First-principles data

Crystal; Space group; Functional; Remark; Mixing energy relative to HgGeS and HgSiS in the Pmn21 structure [meV/atom]
Hg2SiGeS2; Pc; optB88-vdW; doubtful: it includes the strain energy of another functional's geometry; 2.663